## Bi$_2$Se$_2$Te, 2D sheet
LDA results
EA: 5.02 eV

## CaAl$_2$PbSi (space group P3m1, no. 156)
r2SCAN results
remark: doubtful: it includes the strain energy of another functional's geometry
enthalpy of formation: -0.23 eV per atom

## Mn2NiCuBiSb (space group Pmm2), 1 + 1 superlattice
SCAN results
density of states within about 0.4 eV of the Fermi energy: 0.219 states/eV per atom
degree of spin polarisation around E$_F$: 47.09 %
maximum local spin moment: 4.156 μ_B

## ordered Hf$_{0.5}$Zr$_{0.5}$Ge$_{0.5}$Si$_{0.5}$O$_4$ (space group I$\bar{4}$, no. 82), 1 + 1 superlattice
rSCAN results
remark: doubtful
hole effective mass (harmonic mean over directions): 1.533 m_e

## Hf$_3$Zr$_3$AlSn (space group R$\bar{3}$, no. 148), 2 + 2 superlattice
PBEsol results
calculated bandgap energy: 0.00 eV

## GeBrI, sheet, two layers, turned 180°, I over I
LDA results
remark: doubtful
EA: 4.86 eV

## FePt$_2$Ni (space group Pmmm, no. 47)
EAM (force field) results
G$_{VRH}$: 55.00 GPa
E$_{Hill}$: 151.8 GPa
Poisson's ratio (Hill): 0.381
longitudinal sound velocity v$_l$ (polycrystalline): 4.160 km/s
transverse acoustic velocity v$_T$ in polycrystalline form: 1.827 km/s
Debye characteristic temperature from elastic data: 263.1 K

## Ta2NbVC4 (space group P-6m2), 1 + 1 superlattice
r2SCAN results
remark: doubtful: it includes the strain energy of another functional's geometry
enthalpy of formation: -0.24 eV per atom

## ordered Ta$_{0.5}$Nb$_{0.5}$N (space group Pmm2, no. 25), 2 + 2 superlattice
PBE results
remark: doubtful
hole effective mass (harmonic mean over directions): 0.183 m_e

## Mn2SbAs (space group P-3m1), 2 + 2 superlattice
PBEsol results
magnetic moment per atom: 1.29 μB per atom

## Mg2ZnCdTe4 (space group P-4m2), 1 + 1 superlattice
PBE results
hole effective mass (harmonic mean over directions): 0.291 m_e

## NbS$_2$ (niobium disulfide), 2D sheet, two layers, turned 180°, S over a hollow
LDA results
density of states within about 0.2 eV of the Fermi energy: 0.818 states/eV per atom

## ScAlN2 (space group P3m1)
PET-OMAD-S (machine-learned potential) results
enthalpy of formation: -1.55 eV per atom

## NbW3 (space group R-3m)
LDA results
density of states within about 0.4 eV of the Fermi energy: 0.415 states/eV per atom

## TaWSi2C4 (space group I-4), 1 + 1 superlattice
PET-OMAD-S (machine-learned potential) results
enthalpy of formation: 0.28 eV per atom

## CrMoN$_2$ (space group P3m1, no. 156), 4 + 4 superlattice
vdW-DF results
density of states within about 0.4 eV of the Fermi energy: 0.533 states/eV per atom